{"formula": "α-cristobalite SiO2(101) with 4.9 single silanols per nm²", "case": "reaction O-Ti(OMe)3* + H2O → O-Ti(OH)(OMe)2* + MeOH (co-reactant's ligand exchange; following O-H* + Ti(OMe)4 → O-Ti(OMe)3* + MeOH; the grafted Ti is bonded to one O and one OH of the surface), 1.63 nm² cell", "xc": "HSE06-D3(BJ)//r2SCAN+rVV10", "lowest unoccupied eigenvalue of the final-state slab (E_vac = 0, any gas-phase product removed) [eV]": -1.72}